DFT results

the monoclinic CoZrHfSi<sub>2</sub>(010) surface (space group C2/m) (3.8 Å film) was studied in r²SCAN+rVV10, where its electronic DOS in a window of about ±0.2 eV centered on the Fermi energy equals 0.954 states/eV per atom.
Within r²SCAN+rVV10, the (001) surface of NiAuSn4 (space group P21/c) (6.6 Å film) is found to have an electronic DOS in a window of about ±0.2 eV centered on the Fermi energy of 0.504 states/eV per atom.
A sheet of ZrTi2Te6 (space group P-31m) (2 layers) was studied in DFT-LDA, where its electronic DOS in a window of about ±0.2 eV centered on the Fermi energy equals 0.477 states/eV per atom.
Within hybrid DFT (HSE06), the cubic InCaF<sub>6</sub>(001) surface (space group Fm-3m) (12.9 Å film) is found to have an electronic DOS in a window of about ±0.2 eV centered on the Fermi energy of 1.438 states/eV per atom.
Within DFT-LDA, a (110)-cut slab of TiZrMg<sub>2</sub> (about 8 Å thick, with Ag for the outermost Mg) is found to have an electronic DOS in a window of about ±0.2 eV centered on the Fermi energy of 1.200 states/eV per atom and a maximum site-projected spin moment of 0.000 μB.
Within mBEEF, tetragonal Cr<sub>2</sub>YbSi<sub>2</sub> (space group I4/mmm) (remark: 4f moments left out) is found to have an electronic DOS in a window of about ±0.2 eV centered on the Fermi energy of 0.488 states/eV per atom, a spin polarization near E<sub>F</sub> of 18.38 % and a maximum site-projected spin moment of 0.147 μB.
Within DFT (PBEsol), the hexagonal Al<sub>3</sub>AuY<sub>3</sub>Si<sub>2</sub>(10-10) surface (space group P-62m) (17.9 Å film) is found to have an electronic DOS in a window of about ±0.2 eV centered on the Fermi energy of 0.435 states/eV per atom.
Within MS1, the monoclinic Sn<sub>2</sub>Ag<sub>3</sub>Au<sub>4</sub>(001) surface (space group C2/m) (17.1 Å film) is found to have an electronic DOS in a window of about ±0.2 eV centered on the Fermi energy of 0.287 states/eV per atom.
The (010) surface of Ti7Nb3 (space group C2/m) (9.2 Å film) was studied in DFT (PBEsol), where its electronic DOS in a window of about ±0.2 eV centered on the Fermi energy equals 1.701 states/eV per atom.
the tetragonal AlGa<sub>2</sub>LaMg(100) surface (space group I-4m2) (4.3 Å film) was studied in r²SCAN+SOC, where its electronic DOS in a window of about ±0.2 eV centered on the Fermi energy equals 0.598 states/eV per atom.
Within DFT (PBEsol), the tetragonal CaBa<sub>3</sub>(110) surface (space group P4/mmm) (6.8 Å film) is found to have an electronic DOS in a window of about ±0.2 eV centered on the Fermi energy of 1.501 states/eV per atom.
the tetragonal Mo<sub>4</sub>Ta<sub>3</sub>(101) surface (space group I4/mmm) (9.5 Å film) was studied in optB88-vdW, where its electronic DOS in a window of about ±0.2 eV centered on the Fermi energy equals 1.089 states/eV per atom.